Simulation summary

unsupported (100) nanosheet comprising 6 cationic layers of orthorhombic Pca21-ZrO2, polar c axis, coverage of 4 H2O per 26 Å² on each face
functional: HSE06 on r²SCAN+rVV10 geometries
remark: not checked against measurements; the bare film is only metastable; some molecules are loosely bound and turn easily; sensitive to the arrangement of H
ionisation energy minus that of the adsorbate-free film (taken from the bulk valence band edge, mean of both sides): -1.28 eV

a free-standing (010) film of 6 cation layers cut from polar orthorhombic (Pca21) HfO2, polar axis c, with 2 H2O taken up on each face per 26 Å² cell
functional: HSE06 on r²SCAN+rVV10 geometries
remark: not checked against measurements; the bare film is only metastable; sensitive to the arrangement of H
ionisation energy minus that of the adsorbate-free film (taken from the bulk valence band edge, mean of both sides): -0.54 eV